{"formula": "CsFeCrTe3", "sg": "Cmcm", "xc": "r²SCAN+rVV10", "ρ [g/cm³]": 5.51, "formation energy with respect to competing phases [meV atom⁻¹]": 44, "E_coh per atom [eV/atom]": 3.40, "N(EF) [per eV per atom]": 0.40}
{"formula": "LuAlSe3", "sg": "Cmc21", "xc": "r²SCAN+rVV10", "V/N [Å³ per atom]": 26.4}
{"formula": "trigonal Rb₂BaS₂", "sg": "P-3m1", "xc": "HSE06", "theoretical energy gap [eV]": 3.30}
{"formula": "rhombohedral LiNi₂SbO₆", "sg": "R3", "xc": "r2SCAN", "ΔEf [eV/atom]": -1.41}